{"formula": "Mg3Mn9O16", "sg": "C2", "xc": "PBE+U", "formation energy [eV/atom]": -2.27}
{"formula": "Ta₂NbN₃", "sg": "Pmc2₁, #26", "xc": "DFT (PBE)", "formation energy [eV/atom]": -1.18}
{"formula": "vanadium disulfide", "sg": "P3̄m1, #164", "xc": "DFT-LDA", "formation energy [eV/atom]": -1.07}
{"formula": "vanadium mononitride", "sg": "P6₃/mmc, #194", "xc": "DFT (PBE)", "formation energy [eV/atom]": -1.08, "experiment": "VN (fcc, Fm-3m): formation enthalpy -217.1 kJ/mol, or -1.125 eV/atom"}
{"formula": "KTiOTe", "sg": "Pmm2, #25", "xc": "LAK", "remark": "doubtful: it includes the strain energy of another functional's geometry", "formation energy [eV/atom]": -1.59}
{"formula": "MgIn₂HfO₆", "sg": "P6̄m2, #187", "xc": "vdW-DF2", "remark": "doubtful: it includes the strain energy of another functional's geometry", "formation energy [eV/atom]": -2.40}
{"formula": "NbNiCo2", "sg": "P4/mmm", "xc": "DFT (r2SCAN)", "remark": "doubtful: it includes the strain energy of another functional's geometry", "formation energy [eV/atom]": -0.12}
{"formula": "delta′-niobium mononitride", "case": "relaxed from the NiAs structure type", "xc": "DFT (r2SCAN)", "formation energy [eV/atom]": -1.18, "experiment": "NbN (phase not stated): formation enthalpy -236.4 kJ/mol (298.15 K)"}